## Rb2FeNpO6 [Fm-3m]
r2SCAN+U shifted to the HSE06 gap results
direct contribution to the absorption coefficient at 589 nm: 0.00 per μm
ideal solar cell efficiency η (thickness L = 0.5 μm, direct absorption): 4.6 %

## B$_{4}$Mo$_{3}$W$_{3}$ [Amm2]
r2SCAN meta-GGA results
Im ε$_{inter}$ at ħω = 3 eV: 14
Im ε$_{inter}$ at ħω = 5 eV: 14

## Ba2CuHfSe5 [Cmc21]
r2SCAN+rVV10 results
Ba 5p PDOS per atom integrated over occupied states: 6.0
barycentre of the filled part of the Ba 5p band referenced to the Fermi energy: -12.48 eV
Cu 3d PDOS per atom integrated over occupied states: 9.6
barycentre of the filled part of the Cu 3d band referenced to the Fermi energy: -2.28 eV
Hf 5d PDOS per atom integrated over occupied states: 2.6
Se 4p PDOS per atom integrated over occupied states: 5.0

## C$_{5}$H$_{6}$AgClN$_{4}$O$_{6}$ [P$\bar{1}$]
HSE06 hybrid DFT results
calculated electronic band gap: 4.0 eV

## Br$_{6}$GeSc$_{4}$ [Pbam]
r2SCAN+rVV10 results
formation enthalpy: -1.7 eV atom⁻¹

## AuLaPdSn [P$\bar{6}$m2]
r2SCAN meta-GGA results
Bader volume averaged over La sites: 21.5 Å3
Bader volume averaged over Pd sites: 21.4 Å3
Bader volume averaged over Au sites: 25.2 Å3
Bader volume averaged over Sn sites: 24.4 Å3

## As$_{2}$CsO$_{8}$Pu [P$\bar{3}$]
r2SCAN shifted to the HSE06 gap results
RI at 589 nm (polarization ⊥ c): 1.86
refractive index along the c axis at 589 nm: 1.95

## CrF$_{8}$In$_{2}$Sr [P$\bar{1}$]
r2SCAN+U results
effective mass of electrons at an angle of 3° to the crystallographic c axis: 0.39 m₀
m$_{e}$* at 4° from the (100) plane normal: 0.93 m₀
effective mass of electrons (2° from the normal to the a–c plane): 1.5 m₀

## Be$_{2}$Dy$_{2}$GeO$_{7}$ [P$\bar{4}$2$_{1}$m]
r2SCAN meta-GGA results
conduction-band effective mass: 0.50 m₀

## Mn$_{2}$O$_{9}$P$_{2}$Ra [C2]
HSE06 hybrid DFT results
highest Mn on-site moment magnitude within atom-centered spheres: 3.28 μ_B

## Li2Ba2CeS5 [C2/m]
r2SCAN meta-GGA results
hull distance: 0.0 meV/atom
cohesive energy (E$_{coh}$): 4.69 eV atom⁻¹
ρ$_{calc}$: 3.96 g/cm³

## Ba$_{2}$MnNpS$_{5}$ [Cmc2$_{1}$]
r2SCAN+rVV10 results
hull distance: 7 meV/atom
cohesive energy (E$_{coh}$): 5.14 eV atom⁻¹
ρ$_{calc}$: 5.13 g/cm³
formation enthalpy with spin-orbit coupling: -1.998 eV atom⁻¹